Within PBEsol+DMFT, Sc4Nb4BiAs3 in Amm2 is found to have a largest lasting moment of a d shell in the paramagnet of 0.090 μB, a largest instantaneous moment of a d shell of 1.713 μB and a mass enhancement of the quasiparticles of 1.052. A neutral vacant carbon site (Va(C)) (next to 3 V and 3 Zr) in ZrV3C4 in R-3m (supercell of 32 atoms) was studied in PBEsol+DMFT, where its largest lasting moment of a d shell in the paramagnet equals 0.167 μB and its largest instantaneous moment of a d shell equals 1.741 μB. Within PBEsol+DMFT, a (101)-oriented slab of CrAl4 (t_film ≈ 12 Å, surface ∥ parent {215}_tet, Au replacing the outermost Al) is found to have a largest lasting moment of a d shell in the paramagnet of 3.560 μB and a largest instantaneous moment of a d shell of 3.781 μB. Ti3Ni3Ge2Si in P-62m was studied in PBEsol+DMFT, where its largest lasting moment of a d shell in the paramagnet equals 0.151 μB and its largest instantaneous moment of a d shell equals 1.634 μB.